Calculated properties

Crystal  Symmetry  Case  Method  Result
CsNC  Amm2  -  MACE-MPA-0 (machine-learned potential)  lowest zone-centre optic mode frequency (negative when imaginary) 76.22 cm^-1
Al4In4P4Sb3As  R3m  under biaxial strain of -1% in the (0001) plane  GGA-PBE  lowest zone-centre optic mode frequency (negative when imaginary) 44.87 cm^-1
platinum(IV) oxide (PtO2)  -  atomically thin sheet  PW91  lowest zone-centre optic mode frequency (negative when imaginary) 492.2 cm^-1
Cs2LiFeF6  P-3m1  -  SevenNet-0 (machine-learned potential)  lowest zone-centre optic mode frequency (negative when imaginary) 25.81 cm^-1
sulvanite-type copper niobium sulfide  -  +2% strain applied along the [001] axis  LDA  lowest zone-centre optic mode frequency (negative when imaginary) 89.80 cm^-1
tantalum mononitride (TaN)  P63/mmc  -  r²SCAN  lowest zone-centre optic mode frequency (negative when imaginary) 118.2 cm^-1
LiAsBr4  C2/m  -  MACE-MPA-0+D3(BJ) (machine-learned potential)  lowest zone-centre optic mode frequency (negative when imaginary) -32.90 cm^-1
LaK3I6  Fm-3m  -  SevenNet-0 (machine-learned potential)  lowest zone-centre optic mode frequency (negative when imaginary) -31.51 cm^-1
ordered Ge0.5Si0.5O2  Cmmm  under biaxial strain of +2% in the (100) plane  GGA-PBEsol  lowest zone-centre optic mode frequency (negative when imaginary) 190.2 cm^-1; average high-frequency dielectric constant 4.032
Ba3GeSe4  P4/mmm  -  GGA-PBEsol  lowest zone-centre optic mode frequency (negative when imaginary) -140.9 cm^-1
ordered Si0.5Ge0.5  P3m1  -  GGA-PBEsol  lowest zone-centre optic mode frequency (negative when imaginary) 53.97 cm^-1
NbHfCN  P4/mmm  -  SevenNet-l3i5 (machine-learned potential)  lowest zone-centre optic mode frequency (negative when imaginary) 136.9 cm^-1